{"compound": "SrSnS₂", "space_group": "#11", "system": "(010) facet, 4.1 Å film", "method": "DFT (PBEsol)", "surface energy per unit area [J/m2]": 0.5}